First-principles data

According to BEEF-vdW, a Mo atom occupying a Nb lattice site in A15 Nb3Al (Pm-3n, cubic) (1/24 substitution) (remark: doubtful: it includes the strain energy of another functional's geometry) has a substitution energy of -0.03 eV.
At the DFT (r2SCAN) level, a Co atom occupying a Fe lattice site (3-fold site) in Fe2SnBiO6 (R3, rhombohedral) (1/8 substitution) (remark: not the ground state) shows a lattice constant a of 5.427 Å, a lattice constant c of 14.30 Å, a mean distance from the doped site to its 3 nearest neighbours of 2.012 Å and a change in volume per atom of -0.510 %.
At the N12 level, a (001)-oriented SnGe2 surface (I41/amd, tetragonal) (9.0 Å thick hydrogen-passivated film) (remark: doubtful: it includes the strain energy of another functional's geometry) shows a surface energy relative to the bulk and H2 molecules of 0.546 J/m².
At the PET-OMat-S (machine-learned potential) level, a Zn atom occupying a Mg lattice site in MgZr2N3 (Pnma, orthorhombic) (1/8 substitution) shows a substitution energy of 2.33 eV.
At the SCAN+rVV10 level, Mg2Pb3Se3TeS (Imm2, orthorhombic) shows a calculated band gap of 0.84 eV.
At the DFT-PBEsol level, CuI2Cl (P21/m) shows a transverse speed of sound in a polycrystal of 1.417 km/s and an elastic Debye temperature of 152.5 K.
According to r2SCAN+D3(BJ)-ATM, a Te atom occupying an I lattice site in KICl2 (R-3m, rhombohedral) (1/7 substitution) has a substitution energy of 1.24 eV.
According to DFT (r2SCAN), a neutral vacant Ge site in La2AlGe2 (P4/mbm, tetragonal) (30 atoms per supercell) has a mean outward shift of the defect site's first shell of neighbours of -0.009 Å and a largest shift of a host atom of 0.146 Å.
At the PET-OMat-S (machine-learned potential) level, the (010) surface of PtCu2Al (C2/m) (6.9 Å film) shows a surface energy of 1.78 J/m2.
At the hybrid DFT (HSE06) level, KBiSTe (R3m, rhombohedral) shows a calculated band gap of 2.00 eV.
At the DFT (r2SCAN) level, a W atom occupying a Zr lattice site (next to 12 Cr and 4 Zr) in Zr3Cr8Al (P3m1, trigonal) (1/9 substitution) shows a density of states within about 0.4 eV of the Fermi level of 0.908 states/eV per atom.
According to DFT-PBEsol, the (010) surface of Cd5S2Se2Te (Cm) (8.6 Å film) has a calculated band gap of 1.49 eV.
According to PBEsol+DMFT, a neutral interstitial O atom in RuI3 (P63/mcm, hexagonal) (24 atoms per supercell) has a largest instantaneous moment of a d shell of 1.415 μB.
At the hybrid DFT (HSE06) level, an As atom occupying a Bi lattice site (site 2 of 3) in BaSrMg2Bi4 (I4mm, tetragonal) (1/20 substitution) (remark: doubtful: the k-points may have missed a band edge, or a crossing of bands) shows a calculated widest gap near the Fermi level of 0.207 eV and a calculated gap between filled and empty levels of 0.207 eV.
At the BLYP level, a Fe atom occupying a Ru lattice site (next to 7 Ru and 6 Si) in Ru5Si3 (Pbam, orthorhombic) (1/20 substitution) (remark: doubtful: the result may owe much to the strain of another method's geometry) shows a density of states within about 0.4 eV of the Fermi level of 0.719 states/eV per atom.
At the LAK level, Pb3S2Se (Immm, orthorhombic) (remark: doubtful: it includes the strain energy of another functional's geometry) shows an energy of formation of -0.75 eV/atom.
At the DFT-PBEsol level, a (11-20)-oriented EuAuAs surface (P63/mmc, hexagonal) (6.6 Å slab) shows a mean distance to the nearest neighbour of 2.715 Å, a distance between the film's outermost nuclei of 4.785 Å and a shortest distance between two atoms of 2.527 Å.
At the DFT-PBEsol level, Y2Au2Zn3 (C2/m, monoclinic) shows an energy of formation of -0.60 eV/atom.
At the DFT-PBEsol level, Sb substituting for Pb in tetragonal PbTiO3 (P4mm) (1 in 8) (remark: doubtful) shows a net spin moment of the cell of 0.106 μB and a largest spin moment on one atom of 0.012 μB.
According to optB88-vdW, a Mg atom occupying a Na lattice site (site 1 of 2) in C14 Laves phase Na2Ba (1/24 substitution) (remark: doubtful: it includes the strain energy of another functional's geometry) has a substitution energy of -0.15 eV.
According to hybrid DFT (HSE06), a neutral vacant O site (site 6 of 6) in MgCdZn4O6 (Pm, monoclinic) (pure-element reservoirs, 24-atom supercell) has a defect formation energy of 3.29 eV.
According to DFT-PBEsol, ordered Ga0.5Al0.5Sb (Pca21, orthorhombic) has a volume of 26.2 Å³/atom.
According to DFT-PBEsol, a Nb atom occupying a Si lattice site in L12 Ni3Si (1/8 substitution) has a density of states within about 0.4 eV of the Fermi level of 0.546 states/eV per atom.
According to DFT-PBEsol, an Al atom occupying an In lattice site (4-fold site) in ScIn2S4 (Imma, orthorhombic) (1/8 substitution) has a density of states within about 0.4 eV of the Fermi level of 0.355 states/eV per atom.
At the DFT-PBEsol level, the (100) surface of WCrB2 (I41md) (4.5 Å film) shows a density of states within about 0.2 eV of the Fermi level of 0.709 states/eV per atom, a spin polarisation near the Fermi level of -3.39 % and a largest spin moment on one atom of 0.986 μB.
At the hybrid DFT (HSE06) level, a Pb atom occupying a Sn lattice site in Ag2MnSnS4 (I-42m, tetragonal) (1/4 substitution) shows a density of states within about 0.4 eV of the Fermi level of 0.007 states/eV per atom, a net spin moment of the cell of 20 μB and a largest spin moment on one atom of 4.493 μB.
At the DFT (r2SCAN) level, CsRb2LaF6 (C2/m) shows an energy of formation of -3.49 eV/atom.
At the DFT (r2SCAN) level, Hf3ZnO (Cmcm, orthorhombic) shows a density of 12.67 g/cm³, a mean distance to the nearest neighbour of 2.359 Å, a lattice constant a of 3.352 Å, a lattice constant b of 11.05 Å, a lattice constant c of 8.730 Å and a mean distance from Hf to its 2 nearest neighbours of 2.261 Å.
According to TASK, FeIr4Al3 (P4/mmm, tetragonal) has a density of states within about 0.4 eV of the Fermi level of 0.484 states/eV per atom, a spin polarisation near the Fermi level of -42.86 % and a largest spin moment on one atom of 3.608 μB.
According to DFT (r2SCAN), a neutral vacant O site (site 3 of 4) in Al2Si2O7 (P21/c, monoclinic) (pure-element reservoirs, 44-atom supercell) has a defect formation energy of 5.61 eV.
According to r2SCAN+SOC, Zn4AuP7 (P1, triclinic) (far configuration) (remark: doubtful: it includes the strain energy of another functional's geometry) has an interaction energy of the pair (negative for attraction) of -0.087 eV.
According to DFT (r2SCAN), C substituting for N (site 2 of 2) in Sc5ZrN6 (C2/m) (1 in 18) has a density of states within about 0.4 eV of the Fermi level of 0.098 states/eV per atom.